compound; method; remark; minimum energy thermochemically required for the reaction at 0 K [eV]
gas-phase ion-pair formation e⁻ + GaH2(NMe3) → GaH(NMe3)⁺ + H⁻ + e⁻; CCSD(T)//ωB97X-D3(BJ); not checked against measurements; 8.00